Compound; Space group; Case; Method; Remark; Result
alpha-quartz SiO2; P3221; F on O's site next to Ge on Si's site, charge 0, spin 1/2, about C1 symmetry, nucleus: Ge with 3 O at 1.75 to 1.77 Å, part of the defect and with the most spin; DD-PBE0 on HSE06 geometries; -; "quadrupole coupling eQVzz/h of ⁷³Ge -9.63 MHz; net spin on the atom (in its Voronoi cell) 0.559 electrons"
zircon-type hafnium silicate; -; Ge atom occupying a Hf lattice site, charge -1, spin 1/2, about C2v symmetry, nucleus: Ge with 6 O at 2.07 to 2.20 Å, part of the defect and with the most spin; HSE06 hybrid DFT; "this charge is never the stable one; the sign means little, as η is near 1"; "quadrupole coupling eQVzz/h of ⁷³Ge -6.37 MHz; field-gradient asymmetry η 0.96"
rutile germanium dioxide; -; vacant Ge site, charge 0, spin 1, about Cs symmetry, nucleus: Ge with 6 O at 1.73 to 2.17 Å, 2.96 Å from the atom with the most spin; PBEsol on HSE06 geometries; "a lower, rearranged state exists; the state is in doubt; the ground state is unsure"; "quadrupole coupling eQVzz/h of ⁷³Ge 48.7 MHz; net spin on the atom (in its Voronoi cell) 0.009 electrons"
wurtzite gallium nitride; -; Ge atom occupying a N lattice site, charge +1, spin 1, about C3v symmetry, nucleus: Ge with 4 Ga at 2.26 to 2.35 Å, part of the defect and with the most spin; r2SCAN on HSE06 geometries; -; "quadrupole coupling eQVzz/h of ⁷³Ge 119 MHz; net spin on the atom (in its Voronoi cell) 0.776 electrons"
sapphire (alumina); -; defect pair of an interstitial H atom and a Ge atom occupying an Al lattice site, charge -1, spin 1/2, about C3 symmetry, nucleus: Ge with 1 H at 1.48 Å and 3 O at 1.95 Å, part of the defect and with the most spin; r2SCAN on HSE06 geometries; -; "quadrupole coupling eQVzz/h of ⁷³Ge 121 MHz; net spin on the atom (in its Voronoi cell) 0.469 electrons"
beta-silicon nitride; P63/m; defect pair of a vacant N site and a Ge atom occupying a Si lattice site, charge -2, spin 1/2, on the N site with 3 Si at a mean 1.74 Å, about Cs symmetry, nucleus: Ge with 3 N at 2.01 to 2.15 Å and 2 Si at 2.43 Å, part of the defect and with the most spin; DD-PBE0 on HSE06 geometries; -; "quadrupole coupling eQVzz/h of ⁷³Ge 44.4 MHz; net spin on the atom (in its Voronoi cell) 0.339 electrons"
wurtzite aluminum nitride; -; Ge atom occupying a N lattice site, charge 0, spin 1/2, about C1 symmetry, nucleus: Ge with 4 Al at 2.24 to 2.28 Å, part of the defect and with the most spin; DD-PBE0 on HSE06 geometries; -; "quadrupole coupling eQVzz/h of ⁷³Ge -134 MHz; net spin on the atom (in its Voronoi cell) 0.454 electrons"
bixbyite indium oxide; -; defect pair of a N atom occupying an O lattice site and a Ge atom occupying an In lattice site, charge +1, spin 1/2, on the In site with 6 O at a mean 2.18 Å, about C1 symmetry, nucleus: Ge with 5 O at 1.93 to 1.99 Å and 1 N at 1.96 Å, part of the defect, 1.96 Å from the atom with the most spin; DD-PBE0 on HSE06 geometries; this charge is never the stable one; "quadrupole coupling eQVzz/h of ⁷³Ge 31.3 MHz; net spin on the atom (in its Voronoi cell) -0.009 electrons"